{"formula": "CuAu-I ordered InGaAs2", "sg": "P-4m2", "case": "+0.75% biaxial strain in the (001) plane", "xc": "r²SCAN", "strain energy E_s [meV per atom]": 0.828, "⟨σ_∥⟩ (tension positive) [GPa]": 0.717}
{"formula": "Al5InAs3P3", "sg": "P1", "case": "+2.4% uniaxial strain along [100]", "xc": "PBEsol", "strain energy E_s [meV per atom]": 4.246, "axial stress under uniaxial loading (tensile positive) [GPa]": 2.566}
{"formula": "Ti4CN3", "sg": "P4/mmm", "case": "+1% uniaxial strain along [001]", "xc": "PET-OMAD-S (machine-learned potential)", "strain energy E_s [meV per atom]": 1.517, "axial stress under uniaxial loading (tensile positive) [GPa]": 5.000}
{"formula": "ZrMoO5", "sg": "Pm", "case": "-1% biaxial strain in the (010) plane", "xc": "MACE-MPA-0 (machine-learned potential)", "strain energy E_s [meV per atom]": 2.680, "⟨σ_∥⟩ (tension positive) [GPa]": -3.026}
{"formula": "NaLuS2", "sg": "R-3m", "case": "+1.5% uniaxial strain along [1-100]", "xc": "PBE", "strain energy E_s [meV per atom]": 1.683, "axial stress under uniaxial loading (tensile positive) [GPa]": 1.510}
{"formula": "Hf4TiC5", "sg": "Immm", "case": "+0.8% biaxial strain in the (100) plane", "xc": "MACE-MPA-0 (machine-learned potential)", "strain energy E_s [meV per atom]": 2.836, "⟨σ_∥⟩ (tension positive) [GPa]": 4.614}
{"formula": "Si2GeO6", "sg": "C222", "case": "+3% biaxial strain in the (100) plane", "xc": "PBEsol", "strain energy E_s [meV per atom]": 13.05, "⟨σ_∥⟩ (tension positive) [GPa]": 4.842}
{"formula": "VTa2NbC4", "sg": "Pmm2", "case": "-2.25% uniaxial strain along [100]", "xc": "r²SCAN+rVV10", "strain energy E_s [meV per atom]": 8.897, "axial stress under uniaxial loading (tensile positive) [GPa]": -11.50}
{"formula": "GeBiSb3Te7", "sg": "P3m1", "case": "-1.2% biaxial strain in the (0001) plane", "xc": "rev-vdW-DF2", "strain energy E_s [meV per atom]": 1.959, "⟨σ_∥⟩ (tension positive) [GPa]": -0.838}
{"formula": "Al2TaNbO8", "sg": "Cm", "case": "+3.6% biaxial strain in the (001) plane", "xc": "r²SCAN+D3(BJ)-ATM", "strain energy E_s [meV per atom]": 35.77, "⟨σ_∥⟩ (tension positive) [GPa]": 12.57}
{"formula": "trigonal Te", "sg": "P3121", "case": "+2.4% uniaxial strain along [1-100]", "xc": "PBE", "strain energy E_s [meV per atom]": 0.955, "axial stress under uniaxial loading (tensile positive) [GPa]": 0.372}
{"formula": "FeCoNi2", "sg": "Pmm2", "case": "-1.2% biaxial strain in the (100) plane", "xc": "MACE-MPA-0 (machine-learned potential)", "strain energy E_s [meV per atom]": 2.606, "⟨σ_∥⟩ (tension positive) [GPa]": -3.214}